Computed values

Compound, Space group, Case, Theory, Remark, Result
PbAt2, "P6_3mc, hexagonal", "isolated sheet, 1 layer", r2SCAN+rVV10, -, electron effective mass 0.20 m_0
GeSi11, "R3, rhombohedral", "As on the Ge site (AsGe), 1 in 4", LDA, doubtful: it includes the strain energy of another functional's geometry, substitution energy E_sub 0.33 eV
niobium silicide (Nb5Si3), "P6_3/mcm, hexagonal", "Pt on the Si site (PtSi), 1 in 12", HSE06, doubtful: it includes the strain energy of another functional's geometry, substitution energy E_sub 0.61 eV
intermetallic FeNi5, "Cmmm, orthorhombic", -, MACE-MPA-0 (machine-learned potential), -, formation energy from the elements -0.06 eV/atom
Sc4Ru3Si, P4/mmm, "neutral O interstitial, 32-atom cell", r2SCAN+D3(BJ)-ATM, -, DOS within ~0.4 eV of EF 0.453 states/eV per atom
(010) NaSr3Sb2H surface, "Immm, orthorhombic", 12.2 Å film, HSE06, doubtful: it includes the strain energy of another functional's geometry, surface energy γ 0.67 J m⁻²
NbMnCoGa, F-43m, "(110) surface, 4.2 Å film", LDA, -, magnetic moment 0.38 μB/atom
mercury zinc cadmium sulfide (Hg2ZnCdS4), "Cm, monoclinic", -, PET-OMat-S (machine-learned potential), -, formation energy from the elements -0.41 eV/atom
spinel ZnGa2O4, Fd-3m, -, MACE-MPA-0 (machine-learned potential), -, atomic volume 10.8 Å^3/atom
GeBi2Se4, "R-3m, rhombohedral", "neutral Ge on the Bi site (GeBi), under +0.8% of biaxial strain in the (0001) plane (on the ordered crystal's own axes), 28-atom cell, from the pure elements", PBEsol, -, E_form -0.20 eV
intermetallic Ag5Cu4, "R3, rhombohedral", -, PBEsol, -, DOS within ~0.4 eV of EF 0.284 states/eV per atom
B3N2P, "C222, orthorhombic", "C on the N site (CN) (site 3 of 3), 1 in 8", SevenNet-l3i5 (machine-learned potential), -, substitution energy E_sub 1.51 eV